At the r2SCAN+rVV10 level, C<sub>12</sub>H<sub>8</sub>Br<sub>2</sub>CoN<sub>4</sub> (space group Pnnm, orthorhombic) shows a volume of 13 Å³ per atom.

According to r²SCAN, NiPt<sub>3</sub>B<sub>2</sub> (space group Pm, monoclinic) has a volume of 12 Å³ per atom.

According to r²SCAN, HfZr<sub>2</sub>Fe<sub>9</sub> (space group R-3m, rhombohedral) has a states at the Fermi level of 0.40 per eV per atom.

According to r²SCAN, Sc<sub>2</sub>Ir (space group Fd-3m, cubic) has a permittivity at 633 nm (ε1) of 5.9 and a permittivity at 633 nm (ε2) of 25.

According to r2SCAN + spin-orbit coupling, Sc<sub>3</sub>Co<sub>2</sub>Cu (space group P4/mmm, tetragonal) has an orbital moments (spins along c, Co) of 0.042 μB, an orbital moments (spins along c, Cu) of 0.001 μB, an orbital moments (spins along a, Co) of 0.043 μB and an orbital moments (spins along a, Cu) of 0.004 μB.

At the r²SCAN level, NbGa<sub>2</sub>Al (space group I-4m2, tetragonal) shows an elastic constant (C11) of 269 GPa, an elastic constant (C12) of 109 GPa, an elastic constant (C13) of 51.2 GPa, an elastic constant (C33) of 288 GPa, an elastic constant (C44) of 99.0 GPa and an elastic constant (C66) of 140 GPa.

At the r²SCAN level, Ti2Pt9Sn (space group P4/mmm) shows a shear modulus of 88.6 GPa, a Young's modulus of 237 GPa, a Poisson ratio of 0.34, a density of 17.6 g/cm³, a hydrostatic bulk modulus of 241 GPa and a universal anisotropy index of 0.24.

At the r²SCAN level, Hf<sub>2</sub>Pd<sub>2</sub>In (space group P4/mbm, tetragonal) shows an elastic constant (C11) of 211 GPa, an elastic constant (C12) of 122 GPa, an elastic constant (C13) of 112 GPa, an elastic constant (C33) of 210 GPa, an elastic constant (C44) of 68.6 GPa and an elastic constant (C66) of 63.4 GPa.

According to r²SCAN, Hf5TiC6 (space group C2/m) has a bulk modulus of 245 GPa.

At the r2SCAN+rVV10 level, ordered Zr<sub>0.5</sub>Ti<sub>0.5</sub>S<sub>3</sub> (space group Pm, monoclinic) shows a bulk modulus of 43 GPa.

At the r2SCAN+rVV10 level, RbDyMgTe<sub>3</sub> (space group Cmcm, orthorhombic) shows a distance to the next valence band of 0.01 eV.

At the r²SCAN level, Cs<sub>3</sub>NaZn<sub>2</sub>H<sub>8</sub> (space group P-3m1, trigonal) shows a mean Bader charge (Cs) of 0.79 e, a mean Bader charge (Na) of 0.85 e, a mean Bader charge (Zn) of 0.63 e and a mean Bader charge (H) of -0.56 e.

According to r²SCAN, TlCuPdF<sub>5</sub> (space group Imma, orthorhombic) has a nearest neighbours (Cu–F) of 1.90 Å, a nearest neighbours (Pd–F) of 1.98 Å and a nearest neighbours (Tl–F) of 2.77 Å.

According to r²SCAN, Hf5Mn7 (space group P-3m1) has a formation energy of -0.1 eV per atom.

According to r²SCAN, HfNi<sub>2</sub>ZnAl<sub>4</sub> (space group I4/mmm, tetragonal) has an interband ε2 (3 eV) of 17 and an interband ε2 (5 eV) of 11.

At the r2SCAN+rVV10 level, C<sub>18</sub>H<sub>18</sub>N<sub>2</sub>O<sub>2</sub> (space group P-1, triclinic) shows a formation energy of -0.1 eV per atom.

According to r2SCAN+rVV10, C<sub>16</sub>H<sub>15</sub>BrCl<sub>3</sub>NO<sub>2</sub> (space group P-1, triclinic) has an electron density of states mass of 7.6 m_e, an effective density of conduction states at 300 K of 5.3e+20 per cm³, a distance to the next conduction band of 0.23 eV, a hole mass of 41 m_e, a hole density of states mass of 11 m_e and an effective density of valence states at 300 K of 9.8e+20 per cm³.

According to r²SCAN, Ba<sub>2</sub>Gd<sub>2</sub>O<sub>5</sub> (space group P4mm, tetragonal) has a mean electron effective mass of 0.77 electron masses.

According to r²SCAN, GaRhS<sub>3</sub> (space group Pnma, orthorhombic) has an electron density of states mass of 3.6 m_e, an effective density of conduction states at 300 K of 1.7e+20 per cm³, a distance to the next conduction band of 0.00 eV, a hole mass of 1.4 m_e, a hole density of states mass of 1.9 m_e and an effective density of valence states at 300 K of 6.4e+19 per cm³.

According to r²SCAN, Rh<sub>7</sub>Ga<sub>3</sub> (space group C2/m, monoclinic) has an absorption of a small sphere in water (400 to 700 nm) of 12 μm²/μm³ and an absorption of a small sphere in water (700 to 1350 nm) of 3.3 μm²/μm³.

According to r2SCAN+U, NiGa2O4 (space group R3m) has a mean Bader charge (Ni) of 1.31 e, a mean Bader charge (Ga) of 1.98 e and a mean Bader charge (O) of -1.32 e.

According to r²SCAN, Y<sub>2</sub>PtSi (space group P2<sub>1</sub>/m, monoclinic) has a reflectance (450 nm) of 41 %, a reflectance (550 nm) of 51 %, a reflectance (633 nm) of 54 % and a reflectance (650 nm) of 54 %.

According to r²SCAN, K<sub>2</sub>HAsO<sub>4</sub>·6H<sub>2</sub>O (space group Cc, monoclinic) has an elastic constant (C11) of 39.1 GPa, an elastic constant (C12) of 20.1 GPa, an elastic constant (C13) of 18.0 GPa, an elastic constant (C22) of 32.6 GPa, an elastic constant (C23) of 18.0 GPa and an elastic constant (C33) of 38.7 GPa.

At the r2SCAN+rVV10 level, C<sub>15</sub>H<sub>15</sub>ClN<sub>4</sub>O<sub>4</sub> (space group P-1, triclinic) shows a field gradient Vzz (Cl) of 36.0 ×10²¹ V/m², a field gradient's asymmetry (Cl) of 0.15, a quadrupole coupling size (Cl) of 71.1 MHz and a highest NQR line (Cl) of 35.7 MHz.

According to r²SCAN, Y<sub>2</sub>ScZn<sub>6</sub> (space group P6/mmm, hexagonal) has an electrons per atom (filled shells, Y 4d) of 2.7, a band centre from the Fermi level (filled shells, Y 4d) of -1.98 eV, an electrons per atom (filled shells, Sc 3d) of 2.1, a band centre from the Fermi level (filled shells, Sc 3d) of -1.47 eV, an electrons per atom (filled shells, Zn 3d) of 9.9 and a band centre from the Fermi level (filled shells, Zn 3d) of -7.28 eV.

According to r²SCAN, ScAgAuGa (space group F-43m, cubic) has a bulk modulus of 113 GPa.

At the r2SCAN+rVV10 shifted to the HSE06 gap level, K2CuSbCl6 (space group P1) shows a refractive index at 589 nm (at 51° from a) of 1.95, a refractive index at 589 nm (at 50° from a) of 1.99 and a refractive index at 589 nm (at 36° from c) of 2.17.

According to r2SCAN+U, SrMn<sub>3</sub>(CO<sub>3</sub>)<sub>4</sub> (space group R32, rhombohedral) has a mean spins with what they induce (Mn) of 5 μB.

At the r²SCAN level, Tm(SeO<sub>3</sub>)Cl (space group Pnma, orthorhombic) shows an electrons per atom (filled shells, O 2p) of 4.9 and a band centre from the valence band top (filled shells, O 2p) of -2.46 eV.

According to r²SCAN, BaCuIrO6 (space group C2) has a volume of 15 Å³ per atom.

At the r2SCAN+rVV10 level, C6H9NO7S (space group P-1) shows a quadrupole coupling size (S) of 2.79 MHz and a highest NQR line (S) of 1.43 MHz.

According to r2SCAN shifted to the HSE06 gap, Sb<sub>4</sub>O<sub>7</sub> (space group P-1, triclinic) has an onset of direct absorption at 1 per μm of 3.89 eV, a computed onset above band gap of 0.15 eV, an onset of direct absorption at 10 per μm of 4.23 eV, a direct absorption at 589 nm of 0.00 per μm and an efficiency of an ideal solar cell 0.5 μm thick by direct absorption of 0.1 %.